Computed values

K5AuI4 (space group C2/m) by HSE06 hybrid DFT → calculated energy band gap 3.93 eV
Hf3GeSn2 (space group P3m1), on the lattice of Pb3GeSn2 by r2SCAN meta-GGA → calculated energy band gap 0.00 eV